r2SCAN molecular dynamics gives the oxygen recoil atom in alumina (corundum structure, PKA coordinated by 4 Al, 190-atom supercell at 0 K, recoil direction [-0.2 -0.8 1 -0.17], 61° from the direction to a bonded neighbor, impact parameter 0.9 Å with the Al atom 3.1 Å ahead) a peak kinetic energy of any non-PKA atom (11.9 eV recoil) of 1.1 eV, a peak kinetic energy of any non-PKA atom (14.3 eV recoil) of 1.6 eV, a peak kinetic energy of any non-PKA atom (17.2 eV recoil) of 2.2 eV, a peak kinetic energy of any non-PKA atom (20.6 eV recoil) of 2.6 eV, a peak kinetic energy of any non-PKA atom (22.6 eV recoil) of 2.6 eV and a peak kinetic energy of any non-PKA atom (24.8 eV recoil) of 2.4 eV. r2SCAN molecular dynamics predicts that the magnesium recoil atom in cubic magnesium oxide (space group Fm3̄m) (PKA bonded to 6 O, 184-atom supercell, 0 K, recoil along [-0.03 0.87 1], 41° from the direction to a bonded neighbor, impact parameter 0.2 Å relative to the Mg atom 3.0 Å ahead) has a peak kinetic energy of any non-PKA atom (39.1 eV recoil) of 19.8 eV and a peak kinetic energy of any non-PKA atom (42.8 eV recoil) of 23.2 eV.